{"compound": "Cl substituting for Ni at the Σ3 (111)[1-10] symmetric tilt grain boundary in CsCl-type NiAl", "system": "1.76 solute atoms per nm²", "method": "RPBE", "remark": "not checked against measurements", "segregation energy from the same sort of site in bulk NiAl (negative if bound) (most stable site) [eV]": -1.40}